- Ac4IrCSeI [P3m1]: r2SCAN meta-GGA magnetic moment per atom 0.00 μB per atom